* orthorhombic germanium disulphide (Fdd2): vdW-DF-cx heat of formation -0.34 eV/atom; vs experimental value: GeS2 (phase not stated): formation enthalpy -125.4 kJ/mol (298 K)